First-principles data

PBEsol run on ZrTi2Mo (P4/mmm, No. 123) finished: mean atomic volume = 17.4 Å³ per atom
SCAN run on GaBiO4 (Cmmm, No. 65) finished: mean atomic volume = 11.9 Å³ per atom
r2SCAN run on CuInSb (Fmmm, No. 69) finished: mean atomic volume = 20.9 Å³ per atom
r2SCAN run on PtPd (Pmmn, No. 59) finished: mean atomic volume = 15.1 Å³ per atom